When Ba2ThCu2Se5 [C2/m] is calculated with HSE, the atomic volume is 27.0 Å³/atom.